Simulation summary

## TaNbSe in P4/nmm
rVV10 results
DOS near E_F (about ±0.4 eV): 0.626 states/eV per atom
frequency of the highest optical mode at Γ in the computed cell: 227.6 cm⁻¹
excess enthalpy over a mechanical mixture of P4/nmm Ta2Se and P4/nmm Nb2Se: -36.35 meV/atom

## CsCl-type CoSi in Pm-3m
PBEsol+SOC results
DOS near E_F (about ±0.4 eV): 0.692 states/eV per atom
largest atomic spin magnetic moment: 0.513 μ_B
maximum on-site orbital magnetic moment (absolute value): 0.013 μ_B

## Mg6Ga3Si2Ge in C2, -2.4% biaxial strain in the (001) plane, other dimensions held
BEEF-vdW results
DOS near E_F (about ±0.4 eV): 0.211 states/eV per atom
strain energy: 11.27 meV/atom
average in-plane stress (σ_xx + σ_yy)/2 (tensile > 0): -4.015 GPa

## Pb2Ge7Si3 in P3m1
HSE06 results
DOS near E_F (about ±0.4 eV): 0.097 states/eV per atom